Compound & Case & Theory & Remark & Isotropic hyperfine parameter a for ²⁷Al [MHz] & Axial part b of the aluminum-27 hyperfine interaction (A∥ = A$_{iso}$ + 2b) [MHz] \\
\hline
2H-aluminum nitride & Ti–Ca complex (TiAl–CaAl), charge +1, spin 1/2, about C1 symmetry, nucleus: Al with 4 N at 1.86 to 1.94 Å, 1.94 Å from the atom with the most spin & HSE06 & the isotropic part lacks core polarization & -21.1 & 0.91 \\
alpha-aluminium oxide & Mg–C complex (MgAl–CAl), charge +2, spin 1, about C1 symmetry, nucleus: Al with 6 O at 1.79 to 2.01 Å, 3.3 Å from the atom with the most spin & PBEsol on HSE06 geometries & the isotropic part lacks core polarization & -10.6 & 0.42 \\